{"formula": "underdense amorphous InGaZnO4 of density 4.75 g/cm³", "case": "O atom (bonded to 1 Ga and 2 Zn at 1.79 to 1.92 Å), melt-quench model no. 4, without defects", "xc": "LAK on r2SCAN geometries", "remark": "such values missed their lab check; a learned potential made the glass", "¹⁷O quadrupolar coupling constant C_Q [MHz]": -4.43}